Calculated properties

ScAlN2 (P4/mmm), -1% biaxial strain in the (110) plane by PET-OMat-S (machine-learned potential) => E_strained − E_unstrained 2.925 meV atom⁻¹, direction-averaged in-plane stress σip (positive for tension) -4.640 GPa